Within r2SCAN+rVV10, zinc- and tungsten-codoped wurtzite GaN, with 12.5% and 4.17% of cation sites occupied, respectively (fully relaxed Ga40Zn6W2N48 supercell, one special quasi-random structure) is found to have a mean Z*_⊥(Ga), perpendicular to c of 2.70 e, an average Born effective charge of Ga, ∥ c of 2.83 e, a mean Z*_⊥(Zn), perpendicular to c of 1.93 e, an average Born effective charge of Zn, ∥ c of 2.07 e, a mean Z*_⊥(W), perpendicular to c of 3.32 e and an average Born effective charge of W, ∥ c of 4.28 e.

Within r2SCAN+rVV10, wurtzite GaN with B on 4.17% of the cation sites ((0001) film at -3% biaxial strain, one quasi-random Ga46B2N48 cell) is found to have a mean Z*_⊥(Ga), perpendicular to c of 2.59 e, an average Born effective charge of Ga, ∥ c of 2.76 e, a mean Z*_⊥(B), perpendicular to c of 2.33 e, an average Born effective charge of B, ∥ c of 2.51 e, a mean Z*_⊥(N), perpendicular to c of -2.58 e and an average Born effective charge of N, ∥ c of -2.75 e.

wurtzite GaN with Li on 4.17% of the cation sites and Si on 8.33% of the cation sites (stress-free, one quasi-random Ga42Si4Li2N48 cell) was studied in r2SCAN+rVV10, where its mean Z*_⊥(Ga), perpendicular to c equals 2.64 e, its average Born effective charge of Ga, ∥ c equals 2.77 e, its mean Z*_⊥(Si), perpendicular to c equals 3.15 e, its average Born effective charge of Si, ∥ c equals 3.28 e, its mean Z*_⊥(Li), perpendicular to c equals 0.93 e and its average Born effective charge of Li, ∥ c equals 1.00 e.

polar orthorhombic (Pca21) Hf0.5Zr0.5O2 with Ga on 12.5% of the cation sites and Nb on 12.5% of the cation sites (stress-free, one quasi-random Hf12Zr12Ga4Nb4O64 cell) was studied in r2SCAN+rVV10, where its average Z*_Born(Ga) equals 3.60 e, its average Z*_Born(Hf) equals 5.29 e, its average Z*_Born(Zr) equals 5.35 e, its average Z*_Born(Nb) equals 6.16 e and its average Z*_Born(O) equals -2.61 e.

Within r2SCAN+rVV10, Ga-substituted polar orthorhombic Hf0.5Zr0.5O2 with Ga on 6.25% of cation sites and 1.56% of the O sites vacant to compensate it ((001) growth plane, +1% biaxial strain, disorder represented by a single quasi-random Hf15Zr15Ga2O63 supercell) is found to have an average Z*_Born(Ga) of 3.47 e, an average Z*_Born(Hf) of 5.21 e, an average Z*_Born(Zr) of 5.29 e and an average Z*_Born(O) of -2.61 e.

magnesium- and zirconium-codoped wurtzite GaN, with 25% and 25% of cation sites occupied, respectively (fully relaxed Ga24Mg12Zr12N48 supercell, one special quasi-random structure) was studied in r2SCAN+rVV10, where its mean Z*_⊥(Ga), perpendicular to c equals 2.74 e, its average Born effective charge of Ga, ∥ c equals 2.82 e, its mean Z*_⊥(Mg), perpendicular to c equals 1.91 e, its average Born effective charge of Mg, ∥ c equals 2.04 e, its mean Z*_⊥(Zr), perpendicular to c equals 3.82 e and its average Born effective charge of Zr, ∥ c equals 4.30 e.

wurtzite GaN with Ca on 8.33% of the cation sites and Ta on 4.17% of the cation sites (stress-free, one quasi-random Ga42Ca4Ta2N48 cell) was studied in r2SCAN+rVV10, where its mean Z*_⊥(Ga), perpendicular to c equals 2.67 e, its average Born effective charge of Ga, ∥ c equals 2.79 e, its mean Z*_⊥(Ca), perpendicular to c equals 2.21 e, its average Born effective charge of Ca, ∥ c equals 2.33 e, its mean Z*_⊥(Ta), perpendicular to c equals 3.58 e and its average Born effective charge of Ta, ∥ c equals 4.11 e.

Within r2SCAN+rVV10, tetragonal (P42/nmc) Hf0.5Zr0.5O2 co-doped with 6.25 at.% Ga and 6.25 at.% Ta (cation basis) (fully relaxed Hf14Zr14Ga2Ta2O64 supercell, one special quasi-random structure) (remark: the tetragonal cell is distorted, and is tetragonal only on average; the cell is held, and may deform if free) is found to have an average Z*_Born(Ga) of 3.33 e, an average Z*_Born(Hf) of 5.27 e, an average Z*_Born(Zr) of 5.36 e, an average Z*_Born(Ta) of 6.27 e and an average Z*_Born(O) of -2.62 e.

Within r2SCAN+rVV10, polar orthorhombic (Pca21) ZrO2 with Ga on 3.12% of the cation sites, Sc on 3.12% of the cation sites and compensating vacancies on 1.56% of the O sites (stress-free, one quasi-random Zr30GaScO63 cell) is found to have an average Z*_Born(Ga) of 3.44 e, an average Z*_Born(Zr) of 5.34 e, an average Z*_Born(Sc) of 4.02 e and an average Z*_Born(O) of -2.66 e.

tetragonal (P42/nmc) ZrO2 with Ga on 12.5% of the cation sites and compensating vacancies on 3.12% of the O sites (clamped to the polar phase's (111) plane at +2% biaxial strain, in its own lowest orientation, one quasi-random Zr28Ga4O62 cell) was studied in r2SCAN+rVV10 (remark: the tetragonal cell is distorted, and is tetragonal only on average), where its average Z*_Born(Ga) equals 3.33 e, its average Z*_Born(Zr) equals 5.30 e and its average Z*_Born(O) equals -2.61 e.

Within r2SCAN+rVV10, strontium- and germanium-codoped wurtzite GaN, with 8.33% and 8.33% of cation sites occupied, respectively (fully relaxed Ga40Sr4Ge4N48 supercell, one special quasi-random structure) is found to have a mean Z*_⊥(Ga), perpendicular to c of 2.67 e, an average Born effective charge of Ga, ∥ c of 2.79 e, a mean Z*_⊥(Sr), perpendicular to c of 2.29 e, an average Born effective charge of Sr, ∥ c of 2.42 e, a mean Z*_⊥(Ge), perpendicular to c of 3.13 e and an average Born effective charge of Ge, ∥ c of 3.34 e.

Within r2SCAN+rVV10, wurtzite GaN with In on 16.7% of the cation sites ((0001) film at 0% biaxial strain, one quasi-random Ga40In8N48 cell) is found to have a mean Z*_⊥(Ga), perpendicular to c of 2.66 e, an average Born effective charge of Ga, ∥ c of 2.79 e, a mean Z*_⊥(In), perpendicular to c of 2.76 e, an average Born effective charge of In, ∥ c of 2.95 e, a mean Z*_⊥(N), perpendicular to c of -2.68 e and an average Born effective charge of N, ∥ c of -2.82 e.